r²SCAN run on Ag2PtZrO5 in C2/m finished: magnetic moment = 0.00 μB per atom
r²SCAN run on Rh2CCl2 in P-3m1, (0001) surface finished: surface energy = 0.03 J/m²
r²SCAN run on YThFe2B2 in P4mm finished: density = 7.56 g/cm³, cohesive energy = 5.56 eV/atom, states at Fermi level = 0.464 per eV per atom
r2SCAN+rVV10 run on Ge2TeS6 in C2/c finished: magnetic moment = 0.00 μB per atom
r²SCAN run on WGa in I4/mmm finished: density = 11.34 g/cm³, energy above competing phases = 126 meV/atom, cohesive energy = 5.33 eV/atom, states at Fermi level = 0.36 per eV per atom
r²SCAN run on Ba7Gd6NiTe12 in R-3 finished: gain of a spin spiral over the lowest collinear order = 0.0 meV per magnetic atom, twist of the spin spiral = 0 ° per nm, angle from collinear of the spiral's nearest spins that turn = 0.00 °
r²SCAN run on NiTi7N8 in Fm-3m (remark: the magnetic order is undecided) finished: magnetic moment = 0.17 μB per atom
r2SCAN+rVV10 run on Ru3Se5F2 in P21 finished: calculated least direct gap = 0.11 eV
r2SCAN+rVV10 run on CoGaSe3 in C2/c finished: density = 4.63 g/cm³, energy above competing phases = 80 meV/atom, cohesive energy = 3.67 eV/atom
r²SCAN run on LiZnAsSe4 in I-4, (100) surface finished: ionization energy = 6.12 eV
r2SCAN+U run on HfV2O5 in Cmc21 finished: density = 6.06 g/cm³, energy above competing phases = 54 meV/atom
an optimally tuned hybrid (PBE-based) run on K4TlAgS4 in I222 finished: tuned share of exact exchange at short range = 29.6 %, spread of the Wannier function that it's tuned on = 2.15 Å²
r²SCAN run on CuAl3O5 in P63/mmc finished: density = 4.34 g/cm³, energy above competing phases = 274 meV/atom, cohesive energy = 5.79 eV/atom
r2SCAN+U run on CaCuGe2O6 in C2/c finished: calculated least direct gap = 2.28 eV
r2SCAN+U run on Lu2NiO5 in Immm (remark: the magnetic order is undecided) finished: largest atomic moment = 0.49 μB, magnetisation = 0.00 T, size of the spin polarisation at Fermi level = 92 %, lead of parallel spins over the best other order = 2 meV per magnetic atom
HSE06 run on Fr2KSb in P63/mmc finished: calculated band gap = 0.50 eV